Computed values

CrAu8 (space group I4/mmm), (110) surface, 12.2 Å film
functional: DFT-HSE06
electronic DOS in a window of about ±0.2 eV centered on the Fermi energy: 0.255 states/eV per atom
spin polarization near the Fermi level: 13.39 %
largest on-site spin moment: 4.090 μ_B

Rh5In6(001) (space group Immm), 20.3 Å thin film
functional: HSEsol
electronic DOS in a window of about ±0.2 eV centered on the Fermi energy: 0.325 states/eV per atom

U2Ir2Sn(100) (space group P4/mbm), 3.8 Å thin film
functional: PBEsol+SOC
electronic DOS in a window of about ±0.2 eV centered on the Fermi energy: 2.152 states/eV per atom
largest on-site spin moment: 1.404 μ_B
largest orbital moment magnitude on any atom: 1.307 μ_B

Pt2Ni3 (space group I4/mmm)
functional: DFT-PBEsol
electronic DOS in a window of about ±0.2 eV centered on the Fermi energy: 1.683 states/eV per atom
spin polarization near the Fermi level: -53.09 %
largest on-site spin moment: 0.711 μ_B

Hf2NbCN2 (space group I4mm)
functional: HSEsol
electronic DOS in a window of about ±0.2 eV centered on the Fermi energy: 0.255 states/eV per atom

Y2AuZn(110) (space group Fm-3m), 7.5 Å thin film
functional: DFT-r2SCAN
electronic DOS in a window of about ±0.2 eV centered on the Fermi energy: 0.834 states/eV per atom

IrCoCuAl, (110) film, about 8 Å thick, with Ga for the outermost Al
functional: DFT-r2SCAN
electronic DOS in a window of about ±0.2 eV centered on the Fermi energy: 0.597 states/eV per atom
spin polarization near the Fermi level: -25.50 %
largest on-site spin moment: 1.994 μ_B

LaCoBC (space group P4/nmm)
functional: DFT-HSE06
remark: doubtful: the cells may be in different spin or electronic states, so their differences needn't come from the stated change
electronic DOS in a window of about ±0.2 eV centered on the Fermi energy: 0.353 states/eV per atom
spin polarization near the Fermi level: -51.46 %
largest on-site spin moment: 1.543 μ_B

ScS (space group P63/mmc)
functional: DFT (LDA)
electronic DOS in a window of about ±0.2 eV centered on the Fermi energy: 0.608 states/eV per atom
average Fermi velocity: 3.926 10⁵ m/s

TiMoC, thin film exposing the (11-20) face, ≈8 Å thick, Ti → Zr substitution at the outermost Ti sites
functional: DFT-HSE06
electronic DOS in a window of about ±0.2 eV centered on the Fermi energy: 0.429 states/eV per atom

Hf2MoPd (space group P4/mmm), (110) surface, 9.3 Å film
functional: DFT-HSE06
electronic DOS in a window of about ±0.2 eV centered on the Fermi energy: 0.675 states/eV per atom

ZrTe, thin film exposing the (110) face, approximately 10 Å thick
functional: DFT-PBEsol
electronic DOS in a window of about ±0.2 eV centered on the Fermi energy: 0.869 states/eV per atom

TiSe, thin film exposing the (11-20) face, approximately 8 Å thick
functional: DFT-PBEsol
electronic DOS in a window of about ±0.2 eV centered on the Fermi energy: 0.826 states/eV per atom

TaPd2(001) (space group I4/mmm), 8.4 Å thin film
functional: r2SCAN+SOC
electronic DOS in a window of about ±0.2 eV centered on the Fermi energy: 0.858 states/eV per atom

AuCu4 (space group I4/mmm), (110) surface, 5.8 Å film
functional: DFT (LDA)
electronic DOS in a window of about ±0.2 eV centered on the Fermi energy: 0.346 states/eV per atom

ordered TaW4.5Mo0.5, thin film exposing the (10-10) face, approx. thickness: 8 Å, orientation: {211} (parent cubic basis), substitution: Nb for outermost W
functional: DFT-r2SCAN
remark: doubtful
electronic DOS in a window of about ±0.2 eV centered on the Fermi energy: 0.743 states/eV per atom